formula, symmetry, method, result
MnFeCrO₄, P4₁22, r²SCAN+U, EFG V_zz (Mn) 0.118 ×10²¹ V/m²; manganese electric field gradient (EFG) asymmetry parameter 0.75; unsigned quadrupole coupling constant (QCC) of Mn 0.944 MHz; position of the highest-frequency peak in the manganese NQR spectrum 0.260 MHz; EFG V_zz (Fe) -2.62 ×10²¹ V/m²; iron electric field gradient (EFG) asymmetry parameter 0.14
ZnNiFe4O8, R3m, r²SCAN+U, electron effective mass m* 2.60 m_e